Computed values

| Compound | Symmetry | Case | Functional | Remark | Result |
|---|---|---|---|---|---|
| BiMgVO5 | P21/c | Li on Mg's site | r2SCAN with HSE06 band edges | - | number of unpaired spins in charge state +1 0.00; number of unpaired spins in charge state 0 1; number of unpaired spins in charge state -1 0.00 |
| monoclinic Y5SbTe5(010) | C2/m, #12 | Y5SbTe5 termination above Y5SbTe5 | r2SCAN+rVV10 | - | isotropic surface stress f (tensile positive) 0.9 N/m |
| rhombohedral Ge3As2Se6(01-111) | R-3m, #166 | Se termination above Ge3As2Se4, from the bulk band edges | HSE | - | E_vac − E_VBM 4.6 eV |
| wurtzite InN | P63mc, #186 | point defect C_{N}, in equilibrium with the phases into which the crystal would decompose | r2SCAN with HSE06 band edges | further charges may be stable | E_form (EF at midgap) 3.17 eV |
| C14H14N12O6Zn | P-1 | H vacancy, site 2i at 0.1 0.56 0.29 | r2SCAN+rVV10 with HSE06 band edges | - | number of unpaired spins in charge state +1 0.00; number of unpaired spins in charge state 0 1; number of unpaired spins in charge state -1 0.00 |
| monoclinic Ba3As2P4O16 | C2/c, #15 | point defect N_{O}, site 8f at 0.16 0.43 0.34, in the growth that favours it most | r2SCAN with HSE06 band edges | - | formation energy (charge +1, Fermi level at VBM) 1.86 eV; formation energy (charge 0, Fermi level at VBM) 3.32 eV; formation energy (charge -1, Fermi level at VBM) 5.15 eV |
| orthorhombic TiCoSi(001) | Pnma, #62 | Ti termination above Si | r²SCAN | - | surface formation energy 2.9 J/m2 |
| stibnite Sb2S3 | Pnma | Mg on Sb's site, site 4c at 0.03 0.25 0.17 | r2SCAN+rVV10 with HSE06 band edges | - | transition level (1+/1−) above Ev 0.49 eV; transition level (1+/1−) below Ec 1.34 eV |
| trigonal Sr3Cu2Cd2As4 | P-3m1, #164 | point defect Va_{Cu}^{×}, Cu-rich | r²SCAN | - | E_f -0.1 eV |
| hexagonal antiperovskite Ba3SbN | P63/mmc, #194 | point defect H_{i}, in the growth that favours it most | r2SCAN+rVV10 with HSE06 band edges | - | E_form (EF at midgap) 0.24 eV |
| MgSi(P1−xAsx)2 (x = 0.1165) | I-42d, #122 | random-alloy phase | r²SCAN | - | ΔHf -0.5 eV/atom |
| Ge | - | Pt_{i} migration, diamond-cubic, neutral | r²SCAN | - | 3D migration barrier 0.48 eV |
| Sr3Al4O9 | P-1 | (001) surface, ending in Al over 3 O, from the bulk band edges | HSE | - | E_vac − E_VBM 6.8 eV |
| GaSb | - | P migration by the interstitial mechanism, zinc-blende, charge -1 | HSE | The final single points moved r2SCAN's barrier by +0.25 eV, so it depends on the k-points, or on which electronic state a run finds | 3D migration barrier 0.85 eV |
| Ba3Ag4Au2 | C2/m | (31-3) surface, ending in Ba3Ag4Au2 over Ba3Ag4Au2 | r²SCAN | - | isotropic surface stress f (tensile positive) 0.4 N/m |
| cubic Li3AlN2 | Ia-3, #206 | point defect O_{N}, site 8a at 0 0 0, in the growth that favours it most | r2SCAN with HSE06 band edges | further charges may be stable | formation energy (charge +1, Fermi level at VBM) -1.97 eV; formation energy (charge 0, Fermi level at VBM) 2.11 eV |
| orthorhombic C19H20O | Cmc21, #36 | hole self-trapping | r2SCAN+rVV10 | - | self-trapping energy EST 0.07 eV; height of the level above the top of the valence band 0.22 eV; lattice distortion energy 0.15 eV |
| orthorhombic HgBeS2 | Pna21, #33 | point defect Va_{S}, site 4a at 0.11 0.16 0.6, in the growth that favours it most | r2SCAN with HSE06 band edges | further charges may be stable | formation energy (charge +2, Fermi level at VBM) -0.69 eV; formation energy (charge +1, Fermi level at VBM) 0.90 eV; formation energy (charge 0, Fermi level at VBM) 1.44 eV; formation energy (charge -1, Fermi level at VBM) 3.96 eV; formation energy (charge -2, Fermi level at VBM) 6.35 eV |
| 4H-SiC | P63mc | Mg on Si's site next to a vacancy of C | HSE | - | donor level (1+/0) above Ev 0.33 eV; donor level (1+/0) below Ec 2.81 eV; acceptor level (0/1−) above Ev 2.25 eV; acceptor level (0/1−) below Ec 0.89 eV; double acceptor level (1−/2−) above Ev 2.86 eV; double acceptor level (1−/2−) below Ec 0.28 eV |
| orthorhombic BiInO3(110) | Pna21, #33 | a half layer of Bi termination above a half layer of O, a half layer of Bi and 2 O | r²SCAN | - | out-of-plane displacement of outer bismuth atoms (positive away from the slab centre) 0.13 angstrom |
| monoclinic TaW8Mo3(20-1) | C2/m, #12 | a half layer of W termination above Mo and Ta | r²SCAN | - | vacuum work function 3.9 eV |
| MoFe2P12 | Pbcn | N on P's site, site 8d at 0.17 0.02 0.8, in the growth that favours it most | r2SCAN with HSE06 band edges | - | formation energy (charge 0, Fermi level at VBM) 2.54 eV |
| anatase TiO2 | I41/amd, #141 | (Va_{Ti} + F_{O}) complex | HSE | the host may rearrange around F_O–v_Ti(+1) | transition level (1+/3−) above Ev 1.79 eV; transition level (1+/3−) below Ec 1.86 eV |
| trigonal InTiS2 | P3m1, #156 | - | r2SCAN+rVV10 | - | exfoliation energy per unit area 43.0 meV Å⁻²; energy of exfoliation 106 meV atom⁻¹; exfoliation energy for a more favorable stacking order 48.8 meV Å⁻²; single-layer electronic density of states at the Fermi energy 0.46 per eV per atom; work function difference ΔΦ between the two faces of the monolayer 1.95 eV |